| Compound | Symmetry | Case | Method | Remark | Result |
|---|---|---|---|---|---|
| NbAsO5 | P4/nmm | Mo dopant on an As site (MoAs), 1/4 substitution | DFT-LDA | doubtful: it includes the strain energy of another functional's geometry | substitution energy -2.14 eV |
| InTaS2Se2(001) surface | P21/c | 9.5 Å slab | GGA-PBEsol | - | electron affinity 4.66 eV |
| CoAl | - | thin (110)-oriented layer, ~8 Å thick, outermost Al replaced by Ga | GGA-PBEsol | - | mean distance to the nearest neighbour 2.419 Å; height between the outermost atoms 6.265 Å; distance from a replaced site to the nearest atom of the rest of the film 2.461 Å |
| YPbPS(110) surface | P4/mmm | 11.5 Å slab | GGA-PBE | doubtful | density of states within about 0.2 eV of the Fermi level 0.092 states/eV per atom |